* inverse perovskite Ba3GeO (space group Pnma), (100) surface plane, 11.3 Å film: r2SCAN+rVV10 electron affinity (EA) 1.75 eV